Computed values

Task: estimate the r2SCAN+rVV10 with HSE06 band edges result for Fm-3m NbC(100) on a F-43m HoAuSn(110) substrate (remark: this method failed a lab check: a barrier's change between two metals on one substrate; 4f levels left out).
Answer: electron Schottky barrier 0.0689 eV and hole Schottky barrier -0.0287 eV